Q: What does ωB97X-D3(BJ) give for gaseous SnMeBr3⁺ (doublet, cation of: tribromo(methyl)tin)?
A: The largest angle subtended at Sn by Br and C is 125 deg.